Q: What does r2SCAN give for Fe14ZnSi in P4/mmm?
A: The resistivity times mean free path along worst axis is 13.1 ×10⁻¹⁶ Ω m² and the spin polarisation of current is 70 %.

Task: estimate the r2SCAN result for TaAlGe in C2/c.
Answer: resistivity times mean free path along worst axis 17.8 ×10⁻¹⁶ Ω m²

Q: What does r2SCAN give for Ir2Rh3Cr in P2_1/m?
A: The resistivity times mean free path along worst axis is 10.5 ×10⁻¹⁶ Ω m² and the spin polarisation of current is 38 %.

Task: estimate the r2SCAN result for Al2Ni15La2 in R-3m.
Answer: resistivity times mean free path along worst axis 19.5 ×10⁻¹⁶ Ω m² and spin polarisation of current 44 %

Task: estimate the r2SCAN result for RuY5 in P4/mmm.
Answer: resistivity times mean free path along worst axis 56.6 ×10⁻¹⁶ Ω m²

Q: What does r2SCAN give for RuCdSr2O6 in C2/m?
A: The resistivity times mean free path along worst axis is 66.3 ×10⁻¹⁶ Ω m² and the spin polarisation of current is 100 %.

Task: estimate the r2SCAN result for Pd4Sr2GeAs3 in P-4m2.
Answer: resistivity times mean free path along worst axis 20.5 ×10⁻¹⁶ Ω m²

Q: What does r2SCAN give for La2Zn2Ga in Cmmm?
A: The resistivity times mean free path along worst axis is 18.0 ×10⁻¹⁶ Ω m² and the spin polarisation of current is 1 %.

Task: estimate the r²SCAN+rVV10 result for La6Sb2TeS3 in C2/m.
Answer: resistivity times mean free path along worst axis 31.8 ×10⁻¹⁶ Ω m²

Q: What does r2SCAN give for La3Pd5Ge in Imma?
A: The resistivity times mean free path along worst axis is 38.6 ×10⁻¹⁶ Ω m².

Q: What does r2SCAN give for Rh6VHf in P4/mmm?
A: The resistivity times mean free path along worst axis is 10.8 ×10⁻¹⁶ Ω m².

Q: What does r2SCAN give for Cu4Zr3Si2 in P-62m?
A: The resistivity times mean free path along worst axis is 31.9 ×10⁻¹⁶ Ω m².

Q: What does r²SCAN+rVV10 give for BiSr4AsN in Cmcm?
A: The resistivity times mean free path along worst axis is 69.8 ×10⁻¹⁶ Ω m² and the spin polarisation of current is -22 %.

Task: estimate the r2SCAN result for Pd8In2S in Immm.
Answer: resistivity times mean free path along worst axis 21.7 ×10⁻¹⁶ Ω m²

Task: estimate the r2SCAN result for Pt9YCa2 in R-3m.
Answer: resistivity times mean free path along worst axis 25.5 ×10⁻¹⁶ Ω m²

Q: What does r2SCAN give for PtRuTi2 in Cmcm?
A: The resistivity times mean free path along worst axis is 18.1 ×10⁻¹⁶ Ω m².

Q: What does r²SCAN+rVV10 give for Mg5BiSb2 in Immm?
A: The resistivity times mean free path along worst axis is 47.1 ×10⁻¹⁶ Ω m².

Task: estimate the r2SCAN result for ZrYAs in I4/mmm.
Answer: resistivity times mean free path along worst axis 33.1 ×10⁻¹⁶ Ω m² and spin polarisation of current 8 %

Task: estimate the r2SCAN result for Pd14MnMg in P4/mmm.
Answer: resistivity times mean free path along worst axis 11.6 ×10⁻¹⁶ Ω m² and spin polarisation of current 4 %

Task: estimate the r2SCAN result for Au5Sr2Ge3 in Ibam.
Answer: resistivity times mean free path along worst axis 32.9 ×10⁻¹⁶ Ω m²

Task: estimate the r2SCAN result for Zr6MoZn in I4/mmm.
Answer: resistivity times mean free path along worst axis 22.0 ×10⁻¹⁶ Ω m²

Q: What does r2SCAN give for BeRh4Si2 in P4/mmm?
A: The resistivity times mean free path along worst axis is 10.7 ×10⁻¹⁶ Ω m².

Task: estimate the r2SCAN result for In4Ca5Ge in P4/mmm.
Answer: resistivity times mean free path along worst axis 19.7 ×10⁻¹⁶ Ω m²

Q: What does r2SCAN give for Sn2PtIrLa in P4/nmm?
A: The resistivity times mean free path along worst axis is 38.7 ×10⁻¹⁶ Ω m².